Q: What does HSE06 give for vacant O site near the boundary between non-crystalline Al2O3 and non-crystalline InGa3Zn2O8 (at a depth of 0.3 Å in amorphous InGa3Zn2O8 from interface 1, with 1 Al, 1 Ga and 1 Zn nearest neighbors) (remark: one site in one model; one charge is only metastable; the glass itself may hold the carrier; includes a wider rearrangement of the stack; not converged with the cell's size; a lower structure may be missing; this method missed its lab check)?
A: The (+2/+1) charge transition level above the VBM of amorphous InGa3Zn2O8 is 3.70 eV, the (+2/+1) charge transition level below the CBM of amorphous InGa3Zn2O8 is -0.84 eV, the (+2/+1) charge transition level above the VBM of amorphous Al2O3 is 3.44 eV, the (+2/+1) charge transition level below the CBM of amorphous Al2O3 is 2.00 eV, the (+2/0) charge transition level above the VBM of amorphous InGa3Zn2O8 is 2.92 eV and the (+2/0) charge transition level below the CBM of amorphous InGa3Zn2O8 is -0.06 eV.

Q: What does TASK give for a Ga vacancy with added H near the interface of amorphous HfO2 on amorphous InGa3Zn2O8 (at a depth of 3.0 Å in amorphous InGa3Zn2O8 from interface 1) (remark: one site in one model; a metastable level in HSE06; the glass itself may hold the carrier; includes a wider rearrangement of the stack; the same calculation in HSE06 missed its lab check)?
A: The (-1/-2) charge transition level above the VBM of amorphous InGa3Zn2O8 is 0.36 eV.